pristine monolayer hexagonal BN (h-BN), free-standing, with a single lithium atom on it, where it lands, in a periodic sheet of 72 atoms
functional: HSE06+rVV10 on r2SCAN+rVV10 geometries
absolute HOMO level on the vacuum scale, atom side: -3.09 eV
lowest unoccupied eigenvalue aligned to the electrostatic vacuum potential on the atom's side: -1.75 eV

Mg/Ta co-substituted Pca2₁ ZrO2 (Mg on 3.12% of cation sites, Ta on 6.25% of cation sites), stress-free, one quasi-random Zr29Ta2MgO64 cell
functional: HSE06
remark: not checked against measurements
theoretical VBM–CBM gap (counting any defect levels): 5.27 eV

reaction MoCp(CO)2(NO)* → Mo(CO)2(NO)* + (Cp)* on Mo(110) precovered with 11.4 H per nm², 1.75 nm² cell
functional: harmonic transition-state theory on RPBE//rev-vdW-DF2
remark: DFT didn't follow the whole path; may be too fast, as any rise to the separated fragments isn't counted
log10 of the reactive sticking coefficient at 300 °C, neglecting site blocking by the layer: -23.4

gaseous BeI, name: beryllium monoiodide
functional: binary-encounter-Bethe (BEB) theory on Hartree-Fock orbitals with an ωB97M-V threshold
remark: not checked against measurements
peak total electron-impact ionisation cross-section: 7.77 Å²
electron energy at the ionization cross section maximum: 50 eV